Calculated properties

| compound | case | method | remark | result |
|---|---|---|---|---|
| alpha-cristobalite SiO2 (101) surface, single silanol coverage 4.9 /nm² | reaction O-HfCl3* + H2S → O-HfCl2(SH)* + HCl (co-reactant's ligand exchange; following O-H* + HfCl4 → O-HfCl3* + HCl; the grafted Hf is bonded to one O and one OH of the surface), surface cell area 1.63 nm² | RPBE//r2SCAN+rVV10 | not checked against measurements | ΔE_ads before reaction (negative if bound) -0.03 eV; E_rxn (separated products vs. separated reactants) 0.58 eV; reaction energy for the lowest-energy site found, between separated reactants and separated products 0.60 eV; energy change from separated reactants to products still adsorbed on the surface 0.87 eV; desorption energy of the gas-phase product -0.30 eV |
| Si0.5Ge0.5(100)(2×1) with one Cl per dimer atom | etch step (*Si)SiCl3 + Cl(g) → *Si• + SiCl4(g) (Cl• breaking the last Si-Si back bond; once the site has reacted with 2 Cl2), surface unit cell of 1.22 nm² | HSE06-D3(BJ)//r2SCAN+rVV10 with a ωB97M-V cluster correction | not checked against measurements; includes the strain of a crowded layer; one random arrangement of the alloy; without the halogen atom's spin-orbit coupling | adsorption energy of the reactant in the initial state, negative when bound -0.29 eV |
| (110) surface of silicon with every outermost atom terminated by a single hydrogen atom | etch step H2O2(g) → H2O (near the surface, with no covalent bond to it) + O (on the site's own Si and its neighbour Si), with the surface's Si-Si parted (the first reaction of H2O2 near the Si-Si back bond of (*Si)(*SiH)2Si(OH)), 1.25 nm² supercell | HSE06-D3(BJ)//r2SCAN+rVV10 with a CCSD(T) cluster correction | not checked against measurements | energy of adsorption before reaction (negative = favourable) -0.34 eV; energy of reaction (infinitely separated reactants to product) -5.42 eV |
| β-Si3N4(0001) surface with 6.0 NH2/nm² and 6.0 NH/nm² | reaction N-H* + SiH3(NSi2H6) → N-SiH2(NSi2H6)* + H2 (first ligand exchange), surface cell area 1.50 nm² | rev-vdW-DF2//r2SCAN+rVV10 | not checked against measurements | ΔE_ads before reaction (negative if bound) -0.40 eV; E_rxn (separated products vs. separated reactants) -0.72 eV; reaction energy for the lowest-energy site found, between separated reactants and separated products -0.91 eV; energy change from separated reactants to products still adsorbed on the surface -0.63 eV |
| adsorbate-free Ir(111) | reaction MoO2Cl2 → MoOCl2* + O* (dissociative adsorption), surface cell area 1.02 nm² | RPBE//r2SCAN+rVV10 | not checked against measurements | ΔE_ads before reaction (negative if bound) 0.68 eV; E_rxn (product vs. separated reactants) 0.51 eV; reaction energy ΔE, separated reactants → product, at the most favorable site found 0.57 eV |
| Cl-covered Ge(111) | reaction GeH4(g) + Cl* → H* + GeH3Cl(g) (exchange with a surface group; the two bonds swap partners) at a surface Ge atom, 1.25 nm² cell | HSE06-D3(BJ)//r2SCAN+rVV10 with a ωB97M-V cluster correction | not checked against measurements | ΔE_ads before reaction (negative if bound) -0.18 eV; E_rxn (separated products vs. separated reactants) 0.01 eV; energy change from separated reactants to products still adsorbed on the surface -0.31 eV; desorption energy of the gas-phase product 0.31 eV |
| clean GaAs(001)-β2(2×4) | reaction In(CH3)3(g) → In(CH3)2* + CH3* (dissociative adsorption; In(CH3)2 goes to the As atom and CH3 to the Ga atom) at a threefold atom at the trench's edge and the dimer atom that it bears (bare Ga and bare As), 2.55 nm² cell | rev-vdW-DF2//r2SCAN+rVV10 | not checked against measurements | ΔE_ads before reaction (negative if bound) -0.58 eV; E_rxn (product vs. separated reactants) -1.58 eV |
| fluorinated monoclinic HfO2(-111), with 18.3 F per nm² | ligand transfer F* + AlCl(CH3)2 → Cl* + AlF(CH3)2, which hands Cl to a top Hf atom (originally bonded to 5 F and 3 O; already with 2 Cl in place of as many F; already 2.8 Å from its original site), 1.31 nm² cell | ωB97M-V//r2SCAN+rVV10 | not checked against measurements; the starting surface has a lower form; the surface is metastable, as it has a lower form | adsorption energy of the reactant in the initial state, negative when bound -1.32 eV; reaction energy at infinite separation of both reactants and products -0.06 eV; reaction energy with products still adsorbed, relative to the separated reactants -1.75 eV; desorption energy of the volatile product 1.70 eV |
| adsorbate-free Mo(110) | reaction CoCp(CO)2 → Co(C5H5)(CO)* + CO* (dissociative adsorption), surface cell area 1.12 nm² | r2SCAN+rVV10 | not checked against measurements | ΔE_ads before reaction (negative if bound) -4.54 eV; E_rxn (product vs. separated reactants) -4.57 eV; reaction energy ΔE, separated reactants → product, at the most favorable site found -4.97 eV |
| fluorinated α-Al2O3(0001) with 10.2 F/nm² | ligand transfer F* + Al(CH3)3 → CH3* + AlF(CH3)2, which hands CH3 to a top Al atom (originally bonded to 2 O and 2 F), surface unit cell of 1.37 nm² | ωB97M-V//r2SCAN+rVV10 | not checked against measurements; the starting site has a lower form | adsorption energy of the reactant in the initial state, negative when bound -1.45 eV; reaction energy at infinite separation of both reactants and products -0.48 eV; reaction energy with products still adsorbed, relative to the separated reactants -1.64 eV; desorption energy of the volatile product 1.16 eV |
| Si0.25Ge0.75 (001) surface, 2×1 reconstruction, no adsorbates | reaction PH3(g) → PH2* + H* (dissociative adsorption) at the two atoms of one dimer (bare Si and bare Si), surface cell area 2.51 nm² | RPBE//r2SCAN+rVV10 | not checked against measurements; one random arrangement of the alloy | ΔE_ads before reaction (negative if bound) -0.66 eV; E_rxn (product vs. separated reactants) -1.67 eV |
| clean GaN (11-20) | reaction In(CH3)3(g) → In(CH3)2* + CH3* (dissociative adsorption; In(CH3)2 goes to the N atom and CH3 to the Ga atom) at two bonded surface atoms (bare Ga and bare N), surface cell area 1.14 nm² | HSE06-D3(BJ)//r2SCAN+rVV10 | not checked against measurements | ΔE_ads before reaction (negative if bound) -2.05 eV; E_rxn (product vs. separated reactants) -2.29 eV |